Computed values

ordered SnPtS2Te0.5Se1.5 (Cm)
functional: rVV10
G_H: 22.69 GPa
Hill-averaged Young's modulus: 57.19 GPa
highest zone-center phonon frequency of the computed cell: 282.5 cm^-1
enthalpy of mixing ΔH_mix from the P2/m end members SnPtS2Te2 and SnPtS2Se2: 3.004 meV/atom
Poisson's ratio ν_H in the Hill approximation: 0.261

CaAgTeCl (R-3m)
functional: PET-OMat-S+D3(BJ) (machine-learned potential)
G_H: 11.68 GPa
Hill-averaged Young's modulus: 32.27 GPa
single-crystal elastic constant C11: 66.09 GPa
single-crystal elastic constant C12: 38.26 GPa
single-crystal elastic constant C13: 36.80 GPa
single-crystal elastic constant C33: 53.91 GPa

Au2AgCu (P4/mmm)
functional: PET-MAD-S 1.6 (machine-learned potential)
G_H: 32.55 GPa
Hill-averaged Young's modulus: 89.18 GPa
single-crystal elastic constant C11: 156.3 GPa
single-crystal elastic constant C12: 86.33 GPa
single-crystal elastic constant C13: 102.9 GPa
single-crystal elastic constant C33: 131.6 GPa

BiAlTe3 (P21/m)
functional: PET-OMAD-S (machine-learned potential)
G_H: 16.25 GPa
Hill-averaged Young's modulus: 41.75 GPa
Poisson's ratio ν_H in the Hill approximation: 0.285
longitudinal wave speed c_L in a polycrystal: 2.843 km/s
speed of sound (shear waves, polycrystal): 1.559 km/s
Debye temperature from elastic constants: 165.2 K

BaAsPN4 (Cc)
functional: PET-MAD-S 1.6 (machine-learned potential)
G_H: 62.54 GPa
Hill-averaged Young's modulus: 156.7 GPa
Poisson's ratio ν_H in the Hill approximation: 0.253
longitudinal wave speed c_L in a polycrystal: 6.193 km/s
speed of sound (shear waves, polycrystal): 3.560 km/s
Debye temperature from elastic constants: 484.0 K

Zn2CdC3N6 (C2/m)
functional: PET-OMat-S (machine-learned potential)
G_H: 28.58 GPa
Hill-averaged Young's modulus: 77.94 GPa
highest zone-center phonon frequency of the computed cell: 2042 cm^-1
enthalpy of mixing ΔH_mix from the R-3m end members CdCN2 and ZnCN2: 8.149 meV/atom
Poisson's ratio ν_H in the Hill approximation: 0.363
longitudinal wave speed c_L in a polycrystal: 5.612 km/s

LaSnSbSe6 (P312)
functional: MACE-MPA-0 (machine-learned potential)
G_H: 9.03 GPa
Hill-averaged Young's modulus: 25.47 GPa
single-crystal elastic constant C11: 63.88 GPa
single-crystal elastic constant C12: 47.15 GPa
single-crystal elastic constant C13: 37.61 GPa
single-crystal elastic constant C33: 56.18 GPa

Y2GeBr2 (R-3m)
functional: PET-OMat-S+D3(BJ) (machine-learned potential)
G_H: 15.85 GPa
Hill-averaged Young's modulus: 39.85 GPa
single-crystal elastic constant C11: 69.67 GPa
single-crystal elastic constant C12: 17.98 GPa
single-crystal elastic constant C13: 13.59 GPa
single-crystal elastic constant C33: 33.18 GPa